Hf2ZrCo9 (R-3m) by DFT-r2SCAN → density 10.3 g/cm³
BaFeN3 (Pmc21) by DFT-r2SCAN → density 4.45 g/cm³
CuSn<sub>2</sub>V (P4/nmm, No. 129) by DFT-r2SCAN → density 7.84 g/cm³
Bi7Ru3O18 (Cm) by DFT-r2SCAN → density 8.76 g/cm³
Ba<sub>2</sub>MgSb<sub>4</sub>Zn (I-4m2, No. 119) by r2SCAN+rVV10 → density 5.74 g/cm³
EuF<sub>7</sub>Sn (P2<sub>1</sub>, No. 4) by DFT-r2SCAN → density 4.79 g/cm³
Au<sub>2</sub>PtZn<sub>6</sub> (Fmmm, No. 69) by DFT-r2SCAN → density 12.2 g/cm³
Ag<sub>3</sub>F<sub>8</sub>Ru (C222, No. 21) by DFT-r2SCAN (remark: elastically unstable) → density 4.42 g/cm³
CH<sub>6</sub>O<sub>8</sub>P<sub>2</sub>Pu (P2<sub>1</sub>/c, No. 14) by r2SCAN+rVV10 → density 4.32 g/cm³
GaSn<sub>3</sub> (Cmcm, No. 63) by DFT-r2SCAN → density 6.67 g/cm³
ordered MgIn<sub>0.25</sub>Ga<sub>3.75</sub> (P4/mmm, No. 123) by DFT-r2SCAN → density 5.71 g/cm³
Ga<sub>7</sub>PtSr<sub>2</sub> (P-4m2, No. 115) by DFT-r2SCAN → density 6.97 g/cm³
IrO<sub>4</sub>Pd (I4<sub>1</sub>md, No. 109) by DFT-r2SCAN → density 9.34 g/cm³
In<sub>9</sub>SnY<sub>2</sub> (P4/mmm, No. 123) by DFT-r2SCAN (remark: elastically unstable) → density 7.28 g/cm³
NiPt<sub>6</sub>Rh (P4/mmm, No. 123) by DFT-r2SCAN → density 18.9 g/cm³
Fe<sub>3</sub>V<sub>2</sub>Zn<sub>2</sub> (Cmmm, No. 65) by DFT-r2SCAN → density 7.18 g/cm³
hexagonal CoO<sub>3</sub>Sr by r2SCAN+U (remark: elastically unstable) → density 5.43 g/cm³; vs experimental value: CoO3Sr (perovskite, Pm-3m): density 5.605 g/cm³ (from unit-cell volume)
Ba<sub>2</sub>Mg<sub>3</sub>Sn<sub>4</sub>Zn (P-4m2, No. 115) by DFT-r2SCAN → density 5.21 g/cm³
Cu<sub>2</sub>Sb<sub>3</sub> (R-3c, No. 167) by DFT-r2SCAN → density 7.58 g/cm³
Ca<sub>2</sub>FeMgO<sub>12</sub>Si<sub>4</sub> (C2, No. 5) by r2SCAN+U → density 3.46 g/cm³
Bi<sub>2</sub>O<sub>3</sub> (Pbcn, No. 60) by r2SCAN+rVV10 (remark: elastically unstable) → density 9.08 g/cm³; vs experimental value: Bi2O3 (α, P21/c): density 9.39 g/cm³
Ag<sub>2</sub>Ba<sub>3</sub>InSr<sub>3</sub> (P-62m, No. 189) by DFT-r2SCAN → density 4.50 g/cm³
AlSe<sub>8</sub>Ta<sub>4</sub> (F-43m, No. 216) by DFT-r2SCAN → density 8.08 g/cm³
CSb<sub>2</sub>Ta<sub>2</sub> (R-3m, No. 166) by r2SCAN+rVV10 (remark: elastically unstable) → density 10.5 g/cm³
GaCr3Se5 (C2/m) by DFT-r2SCAN → density 5.15 g/cm³
Sc3MgN (Pm) by DFT-r2SCAN → density 3.01 g/cm³
La8In2Ga (Immm) by DFT-r2SCAN → density 6.51 g/cm³
Rb3CoF6 (C2/m) by r2SCAN+U → density 3.91 g/cm³
FePt<sub>6</sub>Ta (P4/mmm, No. 123) by DFT-r2SCAN → density 19.3 g/cm³
HfS2 (P63/mmc) by r2SCAN+rVV10 (remark: elastically unstable) → density 5.47 g/cm³; vs experimental value: HfS2 (hexagonal, P-3m1): density 6.03 g/cm³ (theoretical density)
InMgSn<sub>2</sub> (P4/mmm, No. 123) by DFT-r2SCAN (remark: elastically unstable) → density 6.23 g/cm³
AsCrO<sub>6</sub>Sc (P4<sub>2</sub>nm, No. 102) by r2SCAN+U → density 4.89 g/cm³